Formula & Space group & Theory & Film's extinction coefficient k at 248 nm & Film's refractive index n at 248 nm \\
\hline
rhombohedral BiAs & No. 160 & r²SCAN+D4, with independent particles & 2.18 & 0.92 \\
orthorhombic TiWB3 & No. 63 & r²SCAN, with independent particles & 2.18 & 2.39 \\
monoclinic Sc3IrC4 & No. 12 & r²SCAN, with independent particles & 1.83 & 2.28 \\
cubic Ni2TiO4 & No. 227 & r²SCAN with the gap of HSE06, with independent particles & 0.16 & 2.72 \\
Sc2Rh5ZnB2 & P4/mbm & r²SCAN+rVV10, with independent particles & 2.44 & 2.21 \\
Ti3ON & R3c & r²SCAN, with independent particles & 2.17 & 1.52 \\
tetragonal NaMgBi2 & No. 139 & r²SCAN, with independent particles & 2.47 & 1.30 \\
monoclinic Ba(O2)2 & No. 15 & r²SCAN, with independent particles & 0.31 & 1.94 \\